* Ba2CaTeO6 (I4/m): DFT (PBE) calculated density 5.840 g/cm³, mean NN distance 2.175 Å, lattice constant a 5.997 Å, lattice parameter c 8.513 Å, ⟨dNN⟩ (Te site, 6-fold coordination) 1.957 Å [experimental value: Ba2CaTeO6 (perovskite-type, Fm-3m): density 6.04 g/cm³ (X-ray density)]
* As2BIn (R3m): DFT (PBE) calculated density 5.366 g/cm³, mean NN distance 2.249 Å, lattice constant a 3.863 Å, lattice parameter c 19.79 Å, mean radius of the first coordination shell around the arsenic site 2.253 Å
* AgIn (Fd-3m): DFT (PBEsol) calculated density 9.097 g/cm³, mean NN distance 2.978 Å, lattice constant a 6.877 Å, ⟨dNN⟩ (In site, 8-fold coordination) 2.978 Å
* AlGa2N3 (P63mc): DFT (PBE) calculated density 5.066 g/cm³, mean NN distance 1.934 Å, lattice constant a 3.187 Å, lattice parameter c 15.53 Å
* Ge5Si4Zr (I-4m2): DFT (PBEsol) calculated density 4.174 g/cm³, mean NN distance 2.422 Å, lattice constant a 3.923 Å, lattice parameter c 29.30 Å, ⟨dNN⟩ (Zr site, 4-fold coordination) 2.654 Å
* ScGa4BN6 (P3m1): DFT (PBEsol) calculated density 5.290 g/cm³, mean NN distance 1.862 Å, lattice constant a 3.141 Å, lattice parameter c 15.38 Å, ⟨dNN⟩ (Sc site, 4-fold coordination) 2.032 Å
* OP2Si2 (I4/mmm): DFT (PBE) calculated density 2.293 g/cm³, mean NN distance 1.928 Å, lattice constant a 4.410 Å, lattice parameter c 9.988 Å, ⟨dNN⟩ (P site, 4-fold coordination) 2.367 Å
* GeS4Sb4 (P-3m1): rev-vdW-DF2 calculated density 5.121 g/cm³, mean NN distance 2.756 Å, lattice constant a 4.001 Å, mean radius of the first coordination shell around the sulfur site 2.789 Å